Crystal & System & Functional & Remark & Result \\
\hline
clean (10$\bar{1}$0) face of AlN & neutral Ca atom on Al's site, surface cell area 1.23 nm² & rev-vdW-DF2//r²SCAN+rVV10 & r2SCAN+rVV10 missed its lab check; includes a rearrangement of the surface & segregation energy, 6th atomic layer → first (top) atomic layer (negative = favourable) -3.16 eV; E$_{seg}$ (layer 6 → layer 2), negative if favorable -0.49 eV; segregation energy, 6th atomic layer → 3rd atomic layer (negative = favourable) -0.55 eV; E$_{seg}$, 6th → 4th layer (negative if favorable) -0.27 eV \\
hydroxylated α-cristobalite SiO$_2$(101) (single silanols, 4.9 OH/nm²) & band of the O-H stretch of weakly hydrogen-bonded OH bonded to Si (the lower in wavenumber of 2 such; one mode per cell) at the reacting site before the step O-SiMe3* + AlMe2(OiPr) → O-AlMe(OiPr)* + SiMe4 (earlier: SiMe3(NMe2) binds at O-H and loses NMe2 as HNMe2), 1.6 nm² supercell & r²SCAN+rVV10 & such values missed their lab check in r2SCAN+rVV10; rough for a hydrogen-bonded group & Morse-corrected vibrational frequency 3497 cm-1 \\
H_i at the Si$_3$N$_4$/Al$_{0.25}$Ga$_{0.75}$N interface for both polarities of Al$_{0.25}$Ga$_{0.75}$N & N-face (000$\bar{1}$) Al$_{0.25}$Ga$_{0.75}$N/Si$_3$N$_4$ interface 2, 2.0 Å on the Al$_{0.25}$Ga$_{0.75}$N side, bonded to 1 N in charge state +1, to 3 Al in charge state -1 & HISS & one site in one model; a metastable level in HSE06; the same calculation in HSE06 missed its lab check & ε(0/-1) − E$_{VBM}$, Al$_{0.25}$Ga$_{0.75}$N 2.14 eV \\
germanium vacancy close to the Ge(001)/Al$_2$O$_3$ interface & 0.6 Å into the Ge from interface 1, the upper (001) face of Ge against Al2O3, at a site bonded to 2 Ge + 2 O & r2SCAN & one site in one model; shallow levels aren't counted; includes a wider rearrangement of the stack; the carrier is trapped on other atoms nearby; its rebonding leaves an atom further out short of a bond & equilibrium charge state at E$_F$ = E$_{VBM}$ of Ge -1 e; defect charge state with the Fermi level at the Ge conduction band edge -2 e \\